Simulation summary

According to harmonic transition-state theory on r2SCAN+rVV10//rev-vdW-DF2, the reaction Cu(hfac)(cod)* → Cu(cod)* + hfac* on Al-terminated θ-CuAl2(001) precovered with 21.9 Cu per nm² (1.83 nm² cell, cod: 1,5-cyclooctadiene, hfac: hexafluoroacetylacetonate) (remark: the same calculation in rev-vdW-DF2 missed its lab check on clean surfaces' barriers; the surface itself rearranges; the layer rearranges into a lower form than its reference; an adsorbed state may be short-lived; it may split as it lands; the saddle has no imaginary mode on a rigid slab; counts from the reactant's rearranged layer; the layer is metastable; an earlier saddle may be higher; may be too fast, as any rise to the separated fragments isn't counted) has a log10 k$_{fwd}$ (s⁻¹) at 200 °C of 12.3, a log10 k$_{fwd}$ (s⁻¹) at 300 °C of 12.3 and a log10 k$_{fwd}$ (s⁻¹) at 400 °C of 12.3.
According to rev-vdW-DF2, HfSSe over HfSe$_{2}$ (S, Hf and Se planes from the bottom up) at the AbC AbC/AbC BcA midpoint stacking (stacking listed bottom to top, anions in uppercase, layers strained to a common in-plane lattice constant) (remark: not checked against measurements; sensitive to the choice of valence shells) has a stacking energy relative to AbC AbC of 27.99 meV per unit cell and a vertical distance between the nearest atomic planes of adjacent layers of 3.151 angstrom.
According to r²SCAN, substitutional Mg on the Ru site in amorphous Ru$_{46}$W$_{28}$N$_{26}$ (averaged over the different sites) (remark: a learned potential made the glass) has a Q$_{B}$(Mg) of 1.61 e, an atomic volume of Mg from Bader analysis of 4.8 Å³, a magnetic moment on Mg of 0 μB and a NN distance around Mg of 2.04 angstrom.
According to r2SCAN+rVV10, tetragonal (P42/nmc) HfO2 with S on 6.25% of the anion sites (stress-free, Hf32O60S4 cell) (remark: this method missed its lab check; the tetragonal cell is distorted, and is tetragonal only on average) has a ΔE vs. Pca2_1 of 56.3 meV per formula unit.